First-principles data

r2SCAN+rVV10 gives KAgI2 in Cmc21 a volume per atom of 36.9 A^3/atom.
PBEsol with the coupling to phonons predicts that MgInBiH in P4/nmm has a linear specific heat coefficient of 4.99 mJ/(mol K²).
r²SCAN gives MgZrN2 in I4_1/amd a maximum eigenvalue of the hole effective-mass tensor of 0.92 m_0, a splitting between the top two valence bands at the VBM of 0.00 eV, a smallest splitting between the lowest and next conduction bands near the conduction band minimum of 1.84 eV, a minimum energy spacing between the highest and second-highest valence bands near the band edge of 0.00 eV, a magnitude of the exchange splitting of the conduction band edge of 0.00 eV and a magnitude of the exchange splitting of the valence band edge of 0.00 eV.
r²SCAN gives W5Si3 in I4/mcm a net magnetization of 0.00 Bohr magnetons per atom.
r2SCAN, averaged at 300 K gives AgP2 in P21/c an average hole effective mass of 0.46 m_0.
r2SCAN, from the Fermi surface gives Co3ZnN in Pm-3m an average plasma frequency of 3.55 eV.
GGA-PBE gives LuPtB in Pnma (wavelength: 633, thickness: 10) a lowest principal plasma energy of 2.59 eV, a reflectance R at λ = 633 nm of 45 %, a LSPR quality factor −ε′/ε″ (λ = 633 nm) of 0.00, a CIELAB lightness of 74, a red–green coordinate a* of -1 and a color coordinate b* of 1.
r2SCAN+rVV10 gives Zn2PCl in P-4m2 a net magnetization of 0.00 Bohr magnetons per atom.
r2SCAN, of the electrons alone, at long wavelengths predicts that NaAuSe in Cmme has a n_max − n_min of 0.729 and a refractive index (RI) of 2.312.
r²SCAN predicts that LaCd2 in P6/mmm has a volume per atom of 26.8 A^3/atom.
r²SCAN gives CsCaAuHg3 in P3m1 an electrical resistivity at 300 K of 49.9 micro-ohm cm.
GGA-PBE predicts that Cu3TaSe3S in R3m has a maximum eigenvalue of the hole effective-mass tensor of 1.01 m_0, a hole DOS mass of 1.10 m_0, a splitting between the top two valence bands at the VBM of 0.05 eV and a minimum energy spacing between the highest and second-highest valence bands near the band edge of 0.02 eV.
When Be2SiO4 (R-3) is measured, the formation enthalpy is -2145.6 kJ/mol (298 K). r2SCAN+rVV10 predicts that beryllium orthosilicate in R-3 has a formation enthalpy of -3.06 eV per atom.
Experimentally, V2O5 (Pmmn) has a density of 3.357 g/cm³. Experimentally, V2O5 (orthorhombic, Pmmn) has a cohesive energy of 3802 kJ/mol, or 5.629 eV per atom (atomization energy at 0 K). r2SCAN+rVV10 predicts that divanadium pentoxide in C2/c has a crystallographic density D_x of 4.26 g/cc, a formation energy ΔE_cp relative to the most competing phases of 30 meV/atom and a cohesion energy of 5.92 eV per atom.
r²SCAN predicts that LaPtP in P6_3/mmc has a volume per atom of 21.2 A^3/atom.
PBEsol, at 300 K with vibrations predicts that ZrTcSi in P-62m has a PBEsol volume at 300 K including vibrational effects of 15.81 A^3/atom.